Simulation summary

Q: What does DFT (PBEsol) give for C5 Nb2 Ta3 (Cm)?
A: The density of states within about 0.2 eV of the Fermi level is 0.805 states/eV per atom.